Calculated properties

| compound | symmetry | system | method | result | measured |
|---|---|---|---|---|---|
| SnSi$_5$C$_6$ | P31m | neutral C vacancy (site 2 of 3), pure-element reservoirs, 36-atom supercell | GGA-PBEsol | formation energy 4.63 eV | - |
| Mn2PdNi | P4/mmm | (110) surface, 4.1 Å film | vdW-DF-C09 | density of states within about 0.2 eV of the Fermi level 0.584 states/eV per atom; spin polarisation near the Fermi level -23.17 %; largest spin moment on one atom 3.893 μB | - |
| ordered Hf$_{0.5}$Zr$_{0.5}$O$_2$ | I4$_1$/a | (110) slab, thickness t = 3.6 Å | HSE06@PBE | ionization energy 7.25 eV | - |
| indium monoantimonide-I | - | (110) slab, thickness t = 18.4 Å | GGA-PBEsol | electron affinity 4.17 eV | electron affinity = 4.59 eV (single crystal, (110) face, photoelectric threshold minus gap) |